Crystal; Space group; Theory; Density of states within about 0.4 eV of the Fermi energy [states/eV per atom]
TiMo3Se2Te6; No. 156; r2SCAN+rVV10; 0.236